{"formula": "cubic LaCu₅", "sg": "F4̄3m", "xc": "r2SCAN", "number of electrons in occupied 5d states per La atom": 2.9, "La 5d-band center vs. E_F (occupied states) [eV]": -2.72, "number of electrons in occupied 4f states per La atom": 0.2, "La 4f-band center vs. E_F (occupied states) [eV]": -2.33, "number of electrons in occupied 3d states per Cu atom": 9.7, "Cu 3d-band center vs. E_F (occupied states) [eV]": -3.02}
{"formula": "TiNiRhGa", "sg": "I-4m2", "xc": "r2SCAN", "interband ε_2 averaged over 800–2500 nm": 30}
{"formula": "tetragonal MgHfN₂", "sg": "I4₁/amd", "xc": "r2SCAN", "calculated VBM–CBM gap [eV]": 1.19}
{"formula": "C14H14N4O6", "sg": "P-1", "xc": "HSE06", "calculated VBM–CBM gap [eV]": 3.21}
{"formula": "monoclinic InVO₂", "sg": "C2/m", "xc": "r²SCAN+U", "bulk modulus [GPa]": 139}
{"formula": "YRh6As4", "sg": "P-6m2", "xc": "r2SCAN", "g(E_F) [per eV per atom]": 0.49}
{"formula": "trigonal Ag₂MnTi₂S₆", "sg": "P3̄1m", "xc": "r2SCAN", "mean Mn spin magnetic moment including the spin polarization it induces [Bohr magnetons]": 5}
{"formula": "Ti5NiIr4", "sg": "P4/mmm", "xc": "r2SCAN", "g(E_F) [per eV per atom]": 0.95}
{"formula": "orthorhombic CaPdIn₄", "sg": "Cmcm", "xc": "r2SCAN", "average Bader volume of Ca [Å^3]": 15.3, "average Bader volume of Pd [Å^3]": 22.9, "average Bader volume of In [Å^3]": 25.9}
{"formula": "hexagonal HfCuGa", "sg": "P6₃/mmc", "xc": "r2SCAN", "average volume per atom [Å³/atom]": 16.0}
{"formula": "orthorhombic Ca₂LaMg₂", "sg": "Cmcm", "xc": "r2SCAN", "mean atoms-in-molecules (AIM) charge on Ca [e]": 1.06, "mean atoms-in-molecules (AIM) charge on La [e]": 0.08, "mean atoms-in-molecules (AIM) charge on Mg [e]": -1.10}
{"formula": "Cu2TiF8", "sg": "C2/m", "xc": "r2SCAN", "net magnetization [Bohr magnetons per atom]": 0.00}
{"formula": "monoclinic Y₂RuGe₂", "sg": "C2/m", "xc": "r2SCAN", "elastic constant C11 [GPa]": 165, "elastic constant C12 [GPa]": 73.6, "elastic constant C13 [GPa]": 53.1, "elastic constant C22 [GPa]": 183, "elastic constant C23 [GPa]": 71.3, "elastic constant C33 [GPa]": 194}
{"formula": "monoclinic CsPuSnTe₃", "sg": "P2₁/m", "xc": "r²SCAN+rVV10", "m_h* (∥ b) [mₑ]": 1.4, "effective mass of holes at 2° to the ab-plane normal [mₑ]": 2.0, "m_h* (2° from a) [mₑ]": 11}
{"formula": "trigonal Hf₃CP₂", "sg": "P3̄m1", "xc": "r2SCAN", "interband ε_2 averaged over 800–2500 nm": 27}
{"formula": "cubic Ba₂AmOsO₆", "sg": "Fm3̄m", "xc": "r2SCAN", "formation energy [eV/atom]": -2.58}
{"formula": "monoclinic MnSb₂F₈", "sg": "C2/m", "xc": "r²SCAN+U+rVV10", "NN Sb–F separation [Å]": 1.98, "NN Mn–F separation [Å]": 2.10}
{"formula": "orthorhombic Nb₁₄WPd", "sg": "Cmmm", "xc": "r2SCAN", "electric field gradient V_zz at W [×10²¹ V/m²]": 28.6, "tungsten electric field gradient (EFG) asymmetry parameter": 0.16, "electric field gradient V_zz at Pd [×10²¹ V/m²]": -2.86, "palladium electric field gradient (EFG) asymmetry parameter": 0.72, "Pd quadrupolar coupling magnitude [MHz]": 45.7, "max. NQR freq. (Pd) [MHz]": 12.7}
{"formula": "NaAg5Cl12", "sg": "P-1", "xc": "r²SCAN+rVV10", "electron mass 16° off the [111̄] direction [mₑ]": 12, "electron mass 12° off the [111] direction [mₑ]": 21}
{"formula": "hexagonal Y₃C₂Sb", "sg": "P6₃/mmc", "xc": "r2SCAN", "Im ε_inter at ħω = 0.5 eV": 21, "Im ε_inter at ħω = 0.75 eV": 15, "Im ε_inter at ħω = 1 eV": 9.7, "Im ε_inter at ħω = 1.25 eV": 8.3, "Im ε_inter at ħω = 1.5 eV": 8.2, "Im ε_inter at ħω = 2 eV": 13}
{"formula": "monoclinic Pb₂NbO₂(SeO₃)₂Cl", "sg": "P2₁", "xc": "r2SCAN", "electron effective mass along b [mₑ]": 0.56, "m_e* (7° from [100]) [mₑ]": 37}
{"formula": "cubic CoIrCuGe", "sg": "F4̄3m", "xc": "r2SCAN", "Fermi-level DOS including spin-orbit effects [per eV per atom]": 0.28}
{"formula": "Mn8Ge2B3", "sg": "Pmmn", "xc": "r2SCAN", "calculated VBM–CBM gap [eV]": 0.00}
{"formula": "hexagonal CaNb₄O₁₁", "sg": "P6₃22", "xc": "r2SCAN", "electric field gradient V_zz at Ca [×10²¹ V/m²]": -0.045, "calcium electric field gradient (EFG) asymmetry parameter": 0.00, "Ca quadrupolar coupling magnitude [MHz]": 0.044, "max. NQR freq. (Ca) [MHz]": 0.009}
{"formula": "SrMnF6", "sg": "R-3", "xc": "r²SCAN+U", "bulk-to-shear modulus ratio": 1.62, "P-wave velocity V_P [km/s]": 2.86, "shear-wave speed c_s [km/s]": 1.67, "average acoustic velocity [km/s]": 1.85, "T_Debye [K]": 226, "κ_ph,min [W/(m·K)]": 0.58}
{"formula": "rhombohedral Tl₂HfW₃O₁₂", "sg": "R3̄m", "xc": "HSE06", "calculated VBM–CBM gap [eV]": 4.00}
{"formula": "tetragonal La₂Ag₃AuZn₄", "sg": "P4̄m2", "xc": "r2SCAN", "real relative permittivity (n² − k²) at 633 nm": -11, "dielectric loss factor ε″ at 633 nm wavelength": 15}
{"formula": "tetragonal ScCo₄Si₂", "sg": "P4₂/mnm", "xc": "r2SCAN", "optical reflectivity R at 450 nm [%]": 56, "optical reflectivity R at 550 nm [%]": 63, "optical reflectivity R at 633 nm [%]": 62, "optical reflectivity R at 650 nm [%]": 61}
{"formula": "orthorhombic dibasic lead sulfate", "sg": "Cmcm", "xc": "r²SCAN+rVV10", "NN S–O separation [Å]": 1.47, "NN Pb–O separation [Å]": 2.24}
{"formula": "orthorhombic MoCrAs₂", "sg": "Pmc2₁", "xc": "r2SCAN", "net magnetization [Bohr magnetons per atom]": 0.51}
{"formula": "triclinic Ni₂P₂Se₃S₃", "sg": "P1", "xc": "r²SCAN+rVV10", "m_e* (14° from a*) [mₑ]": 2.1, "conduction-band effective mass at 21° to the b direction [mₑ]": 2.4, "electron effective mass at 11° from the c axis [mₑ]": 8.4}
{"formula": "C12H14O2S", "sg": "P21", "xc": "r²SCAN with spin–orbit coupling", "valence-band spin splitting [meV]": 0.00, "SOC-induced conduction-band spin splitting [meV]": 0.00}